DFT results

1. hcp Cu: vdW-DF-cx density of states within about 0.2 eV of the Fermi level 0.312 states/eV per atom, mean Fermi velocity 10.27 10⁵ m/s
2. LaMnZn2 (P4/mmm): SevenNet-l3i5 (machine-learned potential) volume 19.2 Å³/atom
3. HfTaSi4 (P2/c, monoclinic): MACE-MPA-0 (machine-learned potential) bulk modulus 184 GPa
4. Cd2SSe (P3m1): hybrid DFT (HSE06) calculated band gap 1.78 eV
5. LaYNb2O8 (C2): DFT (PBE) lowest optical phonon at the zone centre (negative if imaginary) 96.59 cm⁻¹
6. Be3MnAu3Hg (R3): DFT (PBE) net magnetic moment 0.00 μB/atom
7. Sr2TiNbO6 (P4/mmm): PBEsol+U density of states within about 0.2 eV of the Fermi level 0.216 states/eV per atom
8. Ca2NdIn (Fm-3m, cubic): MACE-MPA-0 (machine-learned potential) volume 31.2 Å³/atom